formula; system; theory; remark; mean O-Mo ICOHP (added O bonded to 3 Mo) [eV]; mean O-Mo bond order ICOBI (added O bonded to 3 Mo)
1L-MoS2 after S → O exchange of 0.7 S per nm²; 1.40 nm² cell; r²SCAN+rVV10; from a provisional projection; -3.74; 0.56